When gaseous NbMe5 (name: pentamethylniobium) is calculated with binary-encounter-Bethe (BEB) theory on Hartree-Fock orbitals with an ωB97M-V threshold (remark: not checked against measurements; Hartree-Fock's electronic state may differ from DFT's), the maximum of the total ionization cross section σ_ion(E) for electron collisions is 20.6 Å² and the electron energy at which the ionization cross section peaks is 71 eV. We ran binary-encounter-Bethe (BEB) theory on Hartree-Fock orbitals with an ωB97M-V threshold on gaseous TaO(OH)2 (name: dihydroxooxotantalum) (remark: not checked against measurements; Hartree-Fock's electronic state may differ from DFT's) and found that its maximum of the total ionization cross section σ_ion(E) for electron collisions is 8.91 Å² and its electron energy at which the ionization cross section peaks is 90 eV.